Calculated properties

Q: What does DFT (r2SCAN) give for quasi-skutterudite Ca₃Ir₄Sn₁₃?
A: The iridium 5d occupation number per atom is 8.2, the occupied Ir 5d band center relative to the Fermi level is -2.99 eV, the tin 5s occupation number per atom is 1.5, the occupied Sn 5s band center relative to the Fermi level is -7.33 eV, the tin 5p occupation number per atom is 2.7 and the occupied Sn 5p band center relative to the Fermi level is -3.29 eV.

Task: estimate the DFT (r2SCAN) result for Sc₉Zr₄In₁₁ [#65].
Answer: average volume per atom 22.4 Å^3/atom

Task: estimate the DFT (r2SCAN) result for Ti2InAl [Pmmn].
Answer: average spin moment per Ti atom including induced moments 0.96 μB

Task: estimate the DFT (r2SCAN) result for Na₂PdSe₂ [#36].
Answer: Pugh's ratio B/G 2.47, speed of longitudinal sound waves 3.49 km/s, shear sound velocity 1.79 km/s, Debye sound velocity v_D 2.00 km/s, characteristic Debye temperature Θ 211 K and glass limit of κ_lat 0.49 W/m-K